First-principles data

Task: estimate the PBEsol result for ZrTi$_2$Sr$_3$O$_9$ (P-3m1).
Answer: frequency of the lowest Γ-point optical mode (negative values denote imaginary frequencies) -35.08 cm^-1, average ε$_∞$ 5.628, zero-frequency electronic refractive index (directional average) 2.372 and optical anisotropy Δn (n$_e$ − n$_o$) -0.003

Task: estimate the r2SCAN result for GaIn$_2$NaI$_4$ (P2/m) (+1.5% [001] uniaxial strain).
Answer: frequency of the lowest Γ-point optical mode (negative values denote imaginary frequencies) 18.63 cm^-1, average ε$_∞$ 5.949 and zero-frequency electronic refractive index (directional average) 2.439